DFT results

According to HSE06-D3(BJ)//r2SCAN+rVV10, the reaction H2(g) + Br* → H* + HBr(g) (exchange with a surface group; the two bonds swap partners) at a surface Si atom on Br-covered Si(111) (1.15 nm² cell) (remark: not checked against measurements; a higher saddle may lie on the way) has an activation barrier relative to the adsorbed state of 1.47 eV, an energy of the transition state above the separated reactants of 2.24 eV, a ΔE‡_rev (adsorbed products) of 1.76 eV and an overall energy barrier including desorption (largest rise from any state to a later one) of 2.24 eV.